{"formula": "the aqueous cleavage of the Si-Cl bond of Si(SiH3)3-Cl (a cluster model of silicon after a halogen's etch) by F⁻", "case": "3 further explicit waters, etchant at 1 mol/L, associative path", "xc": "ωB97M-V/C-PCM//B3LYP-D4", "remark": "this method missed its lab check", "Gibbs free energy of association of the separated reactants into the reactant complex at 25 °C [kJ mol⁻¹]": 30.2, "G_rel of the intermediate (adduct, 25 °C, separated reactants as reference) [kJ mol⁻¹]": -32.4, "relative Gibbs energy of the post-reaction complex (25 °C, separated reactants as zero) [kJ mol⁻¹]": -41.6}